Ag1 Au1 Ti1 Zr1 [P4mm, tetragonal]
functional: r2SCAN
⟨q_Bader⟩(Zr): 1.03 e
⟨q_Bader⟩(Ti): 0.78 e
⟨q_Bader⟩(Ag): -0.66 e
⟨q_Bader⟩(Au): -1.16 e

Na2Mn2TiS6 [C2/m]
functional: r2SCAN
⟨q_Bader⟩(Na): 0.86 e
⟨q_Bader⟩(Mn): 1.35 e
⟨q_Bader⟩(Ti): 1.91 e
⟨q_Bader⟩(S): -1.05 e

Ho2Mo2C3 [C2/m]
functional: r2SCAN
⟨q_Bader⟩(Ho): 1.64 e
⟨q_Bader⟩(Mo): 0.91 e
⟨q_Bader⟩(C): -1.70 e

Be3 Rb2 Se4 [Ibam, orthorhombic]
functional: r2SCAN
⟨q_Bader⟩(Rb): 0.81 e
⟨q_Bader⟩(Be): 1.64 e
⟨q_Bader⟩(Se): -1.63 e

Ge1 Ni1 P1 [Pmn2_1, orthorhombic]
functional: r2SCAN
⟨q_Bader⟩(Ni): -0.03 e
⟨q_Bader⟩(Ge): 0.30 e
⟨q_Bader⟩(P): -0.28 e

Au1 Ba2 [Pbca, orthorhombic]
functional: r2SCAN
⟨q_Bader⟩(Ba): 0.93 e
⟨q_Bader⟩(Au): -1.87 e

Ta3NbOs2 [Cmmm]
functional: r2SCAN
⟨q_Bader⟩(Ta): 1.00 e
⟨q_Bader⟩(Nb): 0.23 e
⟨q_Bader⟩(Os): -1.61 e

La5 P2 Sn2 [Cmce, orthorhombic]
functional: r²SCAN+rVV10
⟨q_Bader⟩(La): 1.35 e
⟨q_Bader⟩(Sn): -1.54 e
⟨q_Bader⟩(P): -1.83 e

Au1 Ba6 I3 P2 [C2/m, monoclinic]
functional: r²SCAN+rVV10
⟨q_Bader⟩(Ba): 1.33 e
⟨q_Bader⟩(Au): -1.63 e
⟨q_Bader⟩(P): -1.91 e
⟨q_Bader⟩(I): -0.84 e

Mg1 Ni4 Sc3 [R-3m, rhombohedral]
functional: r2SCAN
⟨q_Bader⟩(Sc): 1.48 e
⟨q_Bader⟩(Mg): 1.54 e
⟨q_Bader⟩(Ni): -1.50 e

cubic CsFeO2
functional: r²SCAN+U
⟨q_Bader⟩(Cs): 0.86 e
⟨q_Bader⟩(Fe): 1.77 e
⟨q_Bader⟩(O): -1.31 e

Ca2LaPd2 [P21/m]
functional: r2SCAN
⟨q_Bader⟩(Ca): 1.27 e
⟨q_Bader⟩(La): 1.21 e
⟨q_Bader⟩(Pd): -1.88 e

Sc4Co3Zn [P4/mmm]
functional: r2SCAN
⟨q_Bader⟩(Sc): 1.44 e
⟨q_Bader⟩(Co): -1.48 e
⟨q_Bader⟩(Zn): -1.29 e

Gd1 O6 Sb1 Sr2 [P2_1/c, monoclinic]
functional: r2SCAN
⟨q_Bader⟩(Sr): 1.62 e
⟨q_Bader⟩(Gd): 2.13 e
⟨q_Bader⟩(Sb): 3.04 e
⟨q_Bader⟩(O): -1.40 e

Cu1 Ga4 Y2 Zn3 [P-4m2, tetragonal]
functional: r2SCAN
⟨q_Bader⟩(Y): 1.67 e
⟨q_Bader⟩(Cu): -0.44 e
⟨q_Bader⟩(Zn): -0.40 e
⟨q_Bader⟩(Ga): -0.43 e

Ge1 La5 Zn4 [P4/mmm, tetragonal]
functional: r2SCAN
⟨q_Bader⟩(La): 1.17 e
⟨q_Bader⟩(Zn): -1.07 e
⟨q_Bader⟩(Ge): -1.55 e

Ca1 Ga6 Te10 [C2, monoclinic]
functional: r²SCAN+rVV10
⟨q_Bader⟩(Ca): 1.48 e
⟨q_Bader⟩(Ga): 0.67 e
⟨q_Bader⟩(Te): -0.55 e

Al4 Ca2 Ga3 Ge1 [P-4m2, tetragonal]
functional: r2SCAN
⟨q_Bader⟩(Ca): 1.40 e
⟨q_Bader⟩(Ga): -1.92 e
⟨q_Bader⟩(Al): 1.15 e
⟨q_Bader⟩(Ge): -1.64 e

Ti5TaFe4 [P4/mmm]
functional: r2SCAN
⟨q_Bader⟩(Ti): 1.24 e
⟨q_Bader⟩(Ta): -0.77 e
⟨q_Bader⟩(Fe): -1.36 e

Ca7Bi3O2 [Cmmm]
functional: r²SCAN+rVV10
⟨q_Bader⟩(Ca): 1.35 e
⟨q_Bader⟩(Bi): -2.10 e
⟨q_Bader⟩(O): -1.56 e

Cd1 Ge2 Ni1 O6 [C2/c, monoclinic]
functional: r²SCAN+U
⟨q_Bader⟩(Cd): 1.38 e
⟨q_Bader⟩(Ni): 1.39 e
⟨q_Bader⟩(Ge): 2.45 e
⟨q_Bader⟩(O): -1.28 e

Sr2CaLaSe4 [P2/m]
functional: r²SCAN+rVV10
⟨q_Bader⟩(Sr): 1.45 e
⟨q_Bader⟩(Ca): 1.48 e
⟨q_Bader⟩(La): 1.68 e
⟨q_Bader⟩(Se): -1.51 e

Al3 Ni2 Ru1 [P4/mmm, tetragonal]
functional: r2SCAN
⟨q_Bader⟩(Ni): -1.61 e
⟨q_Bader⟩(Ru): -2.54 e
⟨q_Bader⟩(Al): 1.92 e

GdAg2In [Fm-3m]
functional: r2SCAN
⟨q_Bader⟩(Gd): 1.51 e
⟨q_Bader⟩(Ag): -0.70 e
⟨q_Bader⟩(In): -0.11 e